| Compound | Symmetry | Method | Result |
|---|---|---|---|
| rhombohedral GeInSe | No. 166 | r2SCAN+rVV10 | rms displacement along one axis at 298 K (In) 0.115 Å; rms displacement along one axis at 298 K (Ge) 0.103 Å; rms displacement along one axis at 298 K (Se) 0.112 Å |
| tetragonal B2Co5Ta3 | No. 127 | DFT-r2SCAN | rms displacement along one axis at 298 K (Ta) 0.053 Å; rms displacement along one axis at 298 K (Co) 0.063 Å; rms displacement along one axis at 298 K (B) 0.073 Å |
| trigonal CuSSeY | No. 156 | DFT-r2SCAN | rms displacement along one axis at 298 K (Y) 0.092 Å; rms displacement along one axis at 298 K (Cu) 0.122 Å; rms displacement along one axis at 298 K (Se) 0.088 Å; rms displacement along one axis at 298 K (S) 0.092 Å |
| orthorhombic AsS4Tl3 | No. 62 | r2SCAN+rVV10 | rms displacement along one axis at 298 K (Tl) 0.182 Å; rms displacement along one axis at 298 K (As) 0.131 Å; rms displacement along one axis at 298 K (S) 0.159 Å |
| Zn2GaTaN4 | Pmn21 | DFT-r2SCAN | rms displacement along one axis at 298 K (Zn) 0.076 Å; rms displacement along one axis at 298 K (Ga) 0.065 Å; rms displacement along one axis at 298 K (Ta) 0.057 Å; rms displacement along one axis at 298 K (N) 0.071 Å |
| Mg8Pt4B | Fd-3m | DFT-r2SCAN | rms displacement along one axis at 298 K (Mg) 0.103 Å; rms displacement along one axis at 298 K (Pt) 0.087 Å; rms displacement along one axis at 298 K (B) 0.101 Å |
| hexagonal Rb2Te2 | No. 189 | r2SCAN+rVV10 | rms displacement along one axis at 298 K (Rb) 0.179 Å; rms displacement along one axis at 298 K (Te) 0.177 Å |
| NaSrAs | P-62m | r2SCAN+rVV10 | rms displacement along one axis at 298 K (Na) 0.121 Å; rms displacement along one axis at 298 K (Sr) 0.105 Å; rms displacement along one axis at 298 K (As) 0.097 Å |
| cubic Y2Ru2O7 (yttrium ruthenate) | No. 227 | DFT-r2SCAN | rms displacement along one axis at 298 K (Y) 0.073 Å; rms displacement along one axis at 298 K (Ru) 0.052 Å; rms displacement along one axis at 298 K (O) 0.072 Å |
| hexagonal AlC2Cr3 | No. 194 | DFT-r2SCAN | rms displacement along one axis at 298 K (Cr) 0.062 Å; rms displacement along one axis at 298 K (Al) 0.080 Å; rms displacement along one axis at 298 K (C) 0.066 Å |
| Y2Ge2O7 | P43212 | DFT-r2SCAN | rms displacement along one axis at 298 K (Y) 0.067 Å; rms displacement along one axis at 298 K (Ge) 0.065 Å; rms displacement along one axis at 298 K (O) 0.090 Å |
| rhombohedral HoRbSe2 | No. 166 | r2SCAN+rVV10 | rms displacement along one axis at 298 K (Rb) 0.126 Å; rms displacement along one axis at 298 K (Ho) 0.091 Å; rms displacement along one axis at 298 K (Se) 0.094 Å |
| orthorhombic As2CaMgSr | No. 36 | r2SCAN+rVV10 | rms displacement along one axis at 298 K (Sr) 0.113 Å; rms displacement along one axis at 298 K (Ca) 0.100 Å; rms displacement along one axis at 298 K (Mg) 0.100 Å; rms displacement along one axis at 298 K (As) 0.095 Å |
| orthorhombic O5Sb2Sr2 | No. 62 | DFT-r2SCAN | rms displacement along one axis at 298 K (Sr) 0.094 Å; rms displacement along one axis at 298 K (Sb) 0.091 Å; rms displacement along one axis at 298 K (O) 0.110 Å |
| CuTi2O5 | C2/c | DFT-r2SCAN | rms displacement along one axis at 298 K (Cu) 0.074 Å; rms displacement along one axis at 298 K (Ti) 0.070 Å; rms displacement along one axis at 298 K (O) 0.080 Å |
| monoclinic Al2Ga2GeO8 | No. 12 | DFT-r2SCAN | rms displacement along one axis at 298 K (Ga) 0.060 Å; rms displacement along one axis at 298 K (Al) 0.059 Å; rms displacement along one axis at 298 K (Ge) 0.056 Å; rms displacement along one axis at 298 K (O) 0.069 Å |